Calculated properties

Task: estimate the r2SCAN+D3(BJ) result for C8H26Al2N4 (P-1) (at p = 6 GPa).
Answer: calculated bandgap energy 4.35 eV

Q: What does hybrid DFT (HSE06) give for CrCoPt2 (P4/mmm) (+3% (001) biaxial strain)?
A: The calculated bandgap energy is 0.00 eV.

Task: estimate the B3LYP result for 3R-YCuO2 (+3% (0001) biaxial strain).
Answer: calculated bandgap energy 4.45 eV
Measurements on unstrained YCuO2 (phase not stated) find an optical gap of 3.5 eV.

Task: estimate the r2SCAN+rVV10 result for Co5CuAl4 (P4/mmm).
Answer: calculated bandgap energy 0.00 eV

Task: estimate the hybrid DFT (HSE06) result for Pb2Ca2SbBiSe (I4mm).
Answer: calculated bandgap energy 0.79 eV

Task: estimate the DFT (r2SCAN) result for Pb4MnSe4Te (I-4).
Answer: calculated bandgap energy 0.81 eV

Q: What does evGW0@r2SCAN give for Rb2CaMgSb2 (P-4m2) (-1% strain applied along the [001] axis)?
A: The calculated bandgap energy is 2.24 eV.

Task: estimate the HSE12s result for C10H7N3 (P-1) (under biaxial strain of +2.4% in the (010) plane, other dimensions fixed).
Answer: calculated bandgap energy 3.06 eV